Computed values

Formula; Space group; Method; Average volume per atom [A^3/atom]
FeMnSnV; F-43m; PBEsol; 13